DFT results

Ca<sub>2</sub>Ir<sub>5</sub>InSi<sub>2</sub> (#127) | r2SCAN | ε<sub>2</sub> at 3 eV excluding the intraband (Drude) term 11 | ε<sub>2</sub> at 5 eV excluding the intraband (Drude) term 8.0
MgMnTe<sub>2</sub> (#160) | r2SCAN+rVV10 | pressure derivative of the band gap -51.8 meV/GPa | calculated band gap volume deformation potential 2.10 eV | calculated derivative of the smallest direct gap with respect to ln V 1.72 eV | slope of ln(magnetic moment) vs. ln(volume) 0.14 | bulk modulus of elasticity 40.6 GPa